Calculated properties

With optB86b-vdW on r2SCAN geometries, we obtain for Be dissolved in TiSi₂ (Cmcm, #63) (chemical potentials bounded by the elemental phases or spontaneous vacancy formation, competing compounds not considered) (remark: not checked against measurements) an activation energy for interstitial diffusion at equilibrium under Ti-rich conditions, referenced to the most stable site of 4.78 eV and an activation energy for interstitial diffusion at equilibrium under Si-rich conditions, referenced to the most stable site of 3.94 eV. Calculations on In dissolved in NbSi₂ (P6₂22, #180) (chemical potentials bounded by the elemental phases or spontaneous vacancy formation, competing compounds not considered) with PBEsol on r2SCAN geometries (remark: not checked against measurements) yield an activation energy for interstitial diffusion at equilibrium under Nb-rich conditions, referenced to the most stable site of 5.79 eV and an activation energy for interstitial diffusion at equilibrium under Si-rich conditions, referenced to the most stable site of 4.80 eV. Calculations on In dissolved in WN (Pm3̄m, #221) (chemical potentials bounded by the elemental phases or spontaneous vacancy formation, competing compounds not considered) with optB86b-vdW on r2SCAN geometries (remark: not checked against measurements) yield an activation energy for interstitial diffusion at equilibrium under W-rich conditions, referenced to the most stable site of 5.73 eV and an activation energy for interstitial diffusion at equilibrium under N-rich conditions, referenced to the most stable site of 6.81 eV. Calculations on Ti dissolved in Mo₂C (Pbcn, #60) (chemical potentials bounded by the elemental phases or spontaneous vacancy formation, competing compounds not considered) with RPBE on r2SCAN geometries (remark: not checked against measurements) yield an activation energy for interstitial diffusion at equilibrium under Mo-rich conditions, referenced to the most stable site of 6.46 eV and an activation energy for interstitial diffusion at equilibrium under C-rich conditions, referenced to the most stable site of 6.74 eV. With DFT (r2SCAN), we obtain for Pt dissolved in Mo₃Si (Pm3̄n, #223) (chemical potentials bounded by the elemental phases or spontaneous vacancy formation, competing compounds not considered) (remark: not checked against measurements; a lower, disordered structure isn't counted; this route is in doubt) an activation energy for interstitial diffusion at equilibrium under Mo-rich conditions, referenced to the most stable site of 7.67 eV and an activation energy for interstitial diffusion at equilibrium under Si-rich conditions, referenced to the most stable site of 6.36 eV. Calculations on Fe dissolved in Pd₂Si (P6̄2m, #189) (chemical potentials bounded by the elemental phases or spontaneous vacancy formation, competing compounds not considered) with RPBE on r2SCAN geometries (remark: not checked against measurements; this route is in doubt) yield an activation energy for interstitial diffusion at equilibrium under Pd-rich conditions, referenced to the most stable site of 2.68 eV and an activation energy for interstitial diffusion at equilibrium under Si-rich conditions, referenced to the most stable site of 2.41 eV. With optB86b-vdW on r2SCAN geometries, we obtain for dissolved Mg in W2C (P-31m) (rich limits set by the pure elements or spontaneous vacancies, ignoring other compounds) (remark: not checked against measurements) an activation energy for interstitial diffusion at equilibrium under W-rich conditions, referenced to the most stable site of 6.45 eV and an activation energy for interstitial diffusion at equilibrium under C-rich conditions, referenced to the most stable site of 6.53 eV. With optB86b-vdW on r2SCAN geometries, we obtain for Ag dissolved in TaN (P6̄2m, #189) (chemical potentials bounded by the elemental phases or spontaneous vacancy formation, competing compounds not considered) (remark: not checked against measurements; may not be converged with the cell's size; this route is in doubt) an activation energy for interstitial diffusion at equilibrium under Ta-rich conditions, referenced to the most stable site of 8.20 eV and an activation energy for interstitial diffusion at equilibrium under N-rich conditions, referenced to the most stable site of 10.88 eV. Calculations on dissolved Cr in V2N (P-31m) (rich limits set by the pure elements or spontaneous vacancies, ignoring other compounds) with optB86b-vdW on r2SCAN geometries (remark: not checked against measurements) yield an activation energy for interstitial diffusion at equilibrium under V-rich conditions, referenced to the most stable site of 4.54 eV and an activation energy for interstitial diffusion at equilibrium under N-rich conditions, referenced to the most stable site of 6.18 eV. With optB86b-vdW on r2SCAN geometries, we obtain for Cr dissolved in IrO₂ (P4₂/mnm, #136) (chemical potentials bounded by the elemental phases or spontaneous vacancy formation, competing compounds not considered) (remark: not checked against measurements) an activation energy for interstitial diffusion at equilibrium under Ir-rich conditions, referenced to the most stable site of 4.82 eV and an activation energy for interstitial diffusion at equilibrium under O-rich conditions, referenced to the most stable site of 7.65 eV. With PBEsol on r2SCAN geometries, we obtain for Ge dissolved in Ni₃Si (Pm3̄m, #221) (chemical potentials bounded by the elemental phases or spontaneous vacancy formation, competing compounds not considered) (remark: not checked against measurements) an activation energy for interstitial diffusion at equilibrium under Ni-rich conditions, referenced to the most stable site of 5.81 eV and an activation energy for interstitial diffusion at equilibrium under Si-rich conditions, referenced to the most stable site of 4.63 eV. With RPBE on r2SCAN geometries, we obtain for Ga dissolved in TaC (Fm3̄m, #225) (chemical potentials bounded by the elemental phases or spontaneous vacancy formation, competing compounds not considered) (remark: not checked against measurements) an activation energy for interstitial diffusion at equilibrium under Ta-rich conditions, referenced to the most stable site of 8.48 eV and an activation energy for interstitial diffusion at equilibrium under C-rich conditions, referenced to the most stable site of 8.90 eV.